[r2SCAN with HSE06 band edges] Aurivillius-phase SrBi₂Ta₂O₉ (space group Cmc2₁), point defect In_Bi, μi = μi(pure element) for every species (remark: not checked against measurements): formation energy with Fermi level in mid gap = -0.18 eV, most stable charge with Fermi level in mid gap = 0.00 e
[optB86b-vdW on r2SCAN geometries] hexagonal Ti₂AlC (space group P6₃/mmc), vacancy-assisted Sn migration, substituting for Al, as a complex with a vacant Al site (remark: the same calculation in r2SCAN missed its lab check; diffusion in real samples may be far faster): activation energy of diffusion with equilibrium vacancies (against bulk Al) = 3.68 eV
[binary-encounter-Bethe (BEB) theory on Hartree-Fock orbitals with an ωB97M-V threshold] gaseous CdS, name: cadmium monosulfide (remark: this method missed its lab check): peak total electron-impact ionization cross section = 9.96 Å²
[optB88-vdW//rev-vdW-DF2] loss of one F atom from adsorbed HfH(NH)F to the Hf/N-terminated HfN(100) surface, leaving HfH(NH)* and F* (remark: this method puts whole depositions too far uphill): reaction energy (each species adsorbed separately) = 0.40 eV
[HSE06 on r2SCAN geometries] In-Ga-Zn oxide (amorphous, 2:1:2 metal atomic ratio), In atom (bonded to 6 O at 2.07 to 2.40 Å), pristine, quenched model 7 (remark: such values missed their lab check, which had only other elements; a learned potential made the glass): quadrupole coupling C_Q of ¹¹⁵In = 321 MHz
[harmonic transition-state theory on rev-vdW-DF2] the reaction Ru(CH2CHCH2)2(cod)* → Ru(cyclo[CCH2CH2CHCHCH2CH2CH])(CH2CHCH2)2* + H* on Ru(0001) precovered with 10.1 H per nm², 1.59 nm² cell, cod: 1,5-cyclooctadiene (remark: this method missed its lab check on clean surfaces' barriers; the search may have missed a lower arrangement of the layer; may be too fast, as any rise to the separated fragments isn't counted): log10 of the forward rate constant in s⁻¹ (200 °C) = 2.1, log10 of the forward rate constant in s⁻¹ (300 °C) = 3.9, log10 of the forward rate constant in s⁻¹ (400 °C) = 5.2
[RPBE//rev-vdW-DF2] dissociation of SiH₃Cl* into SiH₂Cl* and H* on the Si-terminated C54 TiSi₂(111) surface precovered with 15.4 F atoms/nm², simulation cell of 1.36 nm² in the surface plane (remark: the layer has a lower arrangement that the search missed; the barrier may be too high, as the path starts above the reactants' lowest state; the surface itself rearranges; counts from the reactant's rearranged layer; the top may be too high, as its layer is in a higher form than the reactant's; may include a further rebuilding of the surface): energy of the transition state relative to the gas-phase reactant = 3.22 eV
[rev-vdW-DF2//r2SCAN+rVV10] MoO2Cl2 adsorbed on graphite(0001), coverage 0.77 per nm², intact (remark: not checked against measurements): adsorption energy (negative if bound) = -0.40 eV
[ωB97M-V/C-PCM//B3LYP-D4] Si-Si cleavage reaction between F⁻(aq) and the Si(SiH₃)F₂-SiH₃ cluster model of silicon, associative pathway, 2 additional explicit waters, etchant concentration 1 mol/L (remark: this method missed its lab check; the change with temperature is unreliable): log10 of the Eyring rate per bond in s⁻¹ (80 °C, 1 mol/L of etchant) = 4.9
[ωB97M-V/SMD//B3LYP-D4] Si-Si cleavage reaction between F⁻(aq) and the SiF₃-Si(OH)₃ cluster model of silicon, associative pathway, 3 additional explicit waters, etchant concentration 1 mol/L (remark: this method missed its lab check): Gibbs energy of the fourth transition state relative to the separated reactants (Si-O forms and H transfer, 25 °C) = 45.8 kJ/mol, Gibbs energy of the fourth intermediate relative to the separated reactants (with the bond broken and a new group on the center, 25 °C) = 13.5 kJ/mol, Gibbs energy of the fifth transition state relative to the separated reactants (2 H transfers, 25 °C) = 26.6 kJ/mol, Gibbs energy of the product complex relative to the separated reactants (25 °C) = -163.8 kJ/mol
[rev-vdW-DF2] diffusion of the interstitial O in bulk CoSi2 (remark: the same calculation in r2SCAN missed its lab check): migration barrier = 0.88 eV
[PBEsol on r2SCAN geometries] m-HfO₂(010) sandwiched by Pt(111) electrodes, interstitial F (1.9 Å into the monoclinic HfO2(010) from the electrode's outer plane; nearest its centre are F at 0.0 Å, Hf at 2.1 Å and Hf at 2.1 Å) in a stack (remark: atoms' shifts narrowly missed their lab check; one small model of the interface): initial-state O 1s binding-energy shift caused by the defect (one atom 2.8 Å from the defect's centre) = -0.05 eV, initial-state Pt 4f binding-energy shift caused by the defect (one atom 3.1 Å from the defect's centre) = -0.15 eV, initial-state Pt 4f binding-energy shift caused by the defect (one atom 3.3 Å from the defect's centre) = -0.11 eV, initial-state O 1s binding-energy shift caused by the defect (one atom 3.3 Å from the defect's centre) = -0.03 eV, initial-state Hf 4f binding-energy shift caused by the defect (one atom 3.3 Å from the defect's centre) = 0.02 eV, initial-state Pt 4f binding-energy shift caused by the defect (one atom 3.4 Å from the defect's centre) = -0.11 eV
[r2SCAN on PBEsol geometries] cubic Al (space group Fm3̄m), Nb on Al's site at the 1/2⟨110⟩ 60° dislocation, 1/2⟨110⟩(111) slip system, dislocation line along ⟨110⟩, one defect every 8.5 Å along the dislocation (remark: this method missed its lab check; only the best place tried, as it's hardly bound or is repelled): binding energy to the dislocation (positive if they attract) = -0.01 eV
[rev-vdW-DF2//r2SCAN+rVV10] solid ZnF₂ (space group P42/mnm), etch reaction ZnF2(s) + H2O(g) → ZnF(OH)(g) + HF(g) (remark: only r2SCAN+rVV10 has a lab check's verdict): overall reaction energy per atom removed = 2.43 eV
[r2SCAN] amorphous oxide of Ga and Zn in the atomic ratio 5:1, Ga atom (bonded to 4 O; 3.95 Å from the defect) at an O vacancy (charge 0; the missing O was bonded to 1 Ga and 2 Zn; nearest metals Ga at 1.5 Å, Zn at 1.6 Å, Zn at 2.5 Å, Ga at 3.2 Å and Ga at 3.5 Å) (remark: such values missed their lab check; a learned potential made the glass; the sign means little, as η is near 1): quadrupole coupling C_Q of ⁷¹Ga = 12.8 MHz, field-gradient asymmetry η = 0.98
[r2SCAN on HSE06 geometries] m-HfO₂, Sn_Hf-Cuᵢ, charge +2, spin 1/2, about C1 symmetry, nucleus: O with 1 Cu at 1.91 Å and 3 Hf at 2.15 to 2.21 Å, 1.91 Å from the atom with the most spin: quadrupole coupling eQVzz/h of ¹⁷O = -3.49 MHz, net spin on the atom (in its Voronoi cell) = 0.105 electrons
[B2GP-PLYP-D3(BJ)//ωB97X-D3(BJ)] the gas-phase dissociative electron attachment e⁻ + InCpCl2 → InCpCl⁻ + Cl (remark: not checked against measurements): thermochemical threshold energy at 0 K = 0.49 eV
[PBEsol] polar orthorhombic (Pca21) ZrO2 with Mg on 3.12% of the cation sites and Nb on 6.25% of the cation sites, stress-free, one quasi-random Zr29Nb2MgO64 cell, uniform polarization reversal through the tetragonal structure (remark: the same calculation in r2SCAN+rVV10 missed its lab check; real films switch at far lower fields): intrinsic coercive field from the path's steepest slope (forward) = 9.3 MV/cm, intrinsic coercive field from the path's steepest slope (backward) = 9.6 MV/cm
[HSE06] alpha-Al₂O₃, point defect La_Al, spin state with total moment 1 μB for defect charge +1 and 0 μB for defect charge 0: transition level above valence band (+1/0) = 0.79 eV, transition level below conduction band (+1/0) = 7.33 eV
[ωB97M(2) with measured sublimation enthalpies and rev-vdW-DF2's formation energy of the solid] reaction MoH2Cp2(g) + 4 Si2Cl6(g) → MoSi2(s) + 6 SiCl4(g) + 14/3 C2H2(g) + 2/3 CH4(g) (remark: the same calculation in ωB97M-V missed its lab check): reaction enthalpy at 298 K = 5.93 eV
[PBE0-D3(BJ)//ωB97X-D3(BJ)] the gas-phase abstraction Ta(CH3O)5 + Cl → Ta(CH3O)4(HCHO) + HCl (remark: the same calculation in ωB97M-V missed its lab check on transition metals' reaction enthalpies): reaction enthalpy at 298 K = -47.5 kJ/mol
[LC-ωPBE + transition-state theory with a kT/h prefactor] three-coordinated Si defect (2 × Si, 1 × O neighbors) near the interface of Si(001) with HfSiO₄, 0.7 Å into the Si from interface 1, the upper (001) face of Si against HfSiO4, total charge 0, reaction: Si• + HF → Si-F + H (remark: one path at one site in one model; the released atom ends up bonded, not free; not checked against measurements): log10 of the zero-point-corrected forward rate per second (at 125 °C) = -2.9, log10 of the zero-point-corrected forward rate per second (at 400 °C) = 3.8, log10 of the zero-point-corrected reverse rate per second (at 125 °C) = -15.1, log10 of the zero-point-corrected reverse rate per second (at 400 °C) = -3.5
[PBEsol] SnS-type SiGeSeTe monolayer with Si and Te on top and Ge and Se on the bottom, structure relaxed starting from a polar configuration (remark: not checked against measurements; another form is lower than the polar one): valence band maximum relative to the vacuum above = -3.872 eV, conduction band minimum relative to the vacuum above = -3.622 eV
[r2SCAN+rVV10 with HSE06 band edges] tetragonal ordered AlSb₀.₅As₀.₅ (space group P4̄m2), point defect N_Sb, chemically ordered alloy, growth conditions giving the lowest formation energy, Δμ(N) = -2.87 eV, Δμ(Sb) = 0 eV with respect to elemental N and Sb (remark: not checked against measurements): formation energy with Fermi level at valence band top (charge 0) = 2.50 eV, formation energy with Fermi level at valence band top (charge -1) = 3.96 eV, formation energy with Fermi level at valence band top (charge -2) = 5.68 eV, formation energy with Fermi level in mid gap = 2.50 eV
[PBE0-D3(BJ)//ωB97X-D3(BJ)] the gas-phase protolysis MoOCl3 + (CH3)3CNH2 → MoO((CH3)3CNH)Cl2 + HCl (remark: the same calculation in ωB97M-V missed its lab check on activation energies): activation enthalpy at 298 K (from separated reactants, doublet path) = 10.7 kJ/mol
[rev-vdW-DF2] N₂O on PF₃-precovered Rh(111) (3.0 PF₃/nm²), simulation cell of 1.01 nm² in the surface plane (remark: this method missed its lab check on clean surfaces): adsorption energy (negative if bound) = -0.53 eV, change in adsorption energy from the clean surface (positive if weaker) = 0.07 eV
[r2SCAN] amorphous In-Ga oxide (In:Ga = 1:2), Ga atom (bonded to 4 O; 3.29 Å from the defect) at an O vacancy (charge 0; the missing O was bonded to 2 In and 2 Ga; nearest metals In at 1.8 Å, Ga at 2.1 Å, Ga at 2.1 Å, In at 2.6 Å and Ga at 3.3 Å) (remark: such values missed their lab check; a learned potential made the glass): quadrupole coupling C_Q of ⁷¹Ga = 13.2 MHz, field-gradient asymmetry η = 0.62
[PBEsol on HSE06 geometries] Al₂O₃ on (001)-oriented Si, O vacancy (charge +2; 6.7 Å into the amorphous Al2O3 from the interface; nearest its centre are Al at 2.2 Å, O at 2.3 Å and O at 2.5 Å) in a stack (remark: atoms' shifts narrowly missed their lab check; one small model of the interface; includes a wider rearrangement of the stack; atoms move off their sites): initial-state O 1s binding-energy shift caused by the defect (one atom 2.7 Å from the defect's centre, the higher in value of 2 sorts there) = 0.87 eV, initial-state O 1s binding-energy shift caused by the defect (one atom 2.8 Å from the defect's centre) = 0.88 eV, initial-state Al 2p binding-energy shift caused by the defect (one atom 2.9 Å from the defect's centre) = 0.28 eV, initial-state O 1s binding-energy shift caused by the defect (one atom 2.9 Å from the defect's centre) = 1.19 eV, initial-state O 1s binding-energy shift caused by the defect (one atom 3.0 Å from the defect's centre) = 0.36 eV, initial-state O 1s binding-energy shift caused by the defect (one atom 3.1 Å from the defect's centre, the lower in value of 2 sorts there) = -0.04 eV
[rev-vdW-DF2] a-SiO₂ (4.1 OH/nm²), band of the symmetric N-C stretch of CH3 bonded to N (2 modes per cell) at the reacting site before the step O-H* + O-Hf(C5H5)(NMe2)2* → (O)2Hf(C5H5)(NMe2)* + HNMe2 (earlier: HfCp(NMe2)3 binds at O-H and loses NMe2 as HNMe2), lateral cell size 1.5 nm² (remark: not checked against measurements; one small patch, and a learned potential made the glass): infrared intensity (per cell, field normal to the surface) = 32 km/mol
[binary-encounter-Bethe (BEB) theory on G0W0 levels//ωB97X-D3(BJ)] gaseous PbCl2, name: lead dichloride (remark: not checked against measurements; too low, as an outer core shell is left out): electron energy at the peak of the ionization cross section = 60 eV
[ωB97X-D3(BJ)] the transition state of the gas-phase protolysis HfI4 + CH3SH → Hf(CH3S)I3 + HI, singlet path: H-I distance (forming bond) = 1.67 Å, H-I Mayer bond order (forming bond) = 0.79
[optB88-vdW on rev-vdW-DF2 geometries] bare Ni(111), ordered monolayer of the amine C10H6F17N (R-NH2 → RNH2*, R = 1H,1H,2H,2H-perfluorodecyl), 2.75 molecules per nm², 1 per cell (remark: this kind of calculation missed its lab check; such changes were mostly too negative; noisy by about 0.05 eV): change in work function on coating = -1.17 eV